First-principles data

* UK2O4 (I4/mmm, no. 139): DFT-r2SCAN (remark: without LO-TO splitting) top optical phonon 689 cm-1
* scheelite-type ScVO4 (I41/a): SCAN (remark: doubtful) hole mass (harmonic mean over directions) 1.843 m_e
* Sn3TiS8 (P3m1, no. 156): HSEsol theoretical band gap 1.34 eV
* CoVGe2 (P4/nmm, no. 129), +1% biaxial strain in the (001) plane: DFT (LDA) volume 13.2 Å³/atom
* Mg2HgS2Te (I-4m2): DFT-r2SCAN volume 27.2 Å³/atom
* Ni3Pt2Co2 (C2/m, no. 12): HSE03 (remark: doubtful: it relaxed to a cell whose proportions differ from the given one's by over 8%) net moment 1.08 μB/atom
* AuLiH2S2 (Pm, no. 6), at 6 GPa: DFT-PBEsol theoretical band gap 0.93 eV
* Co2ReSi (Fm-3m, no. 225): DFT-r2SCAN (remark: doubtful) bulk modulus 248 GPa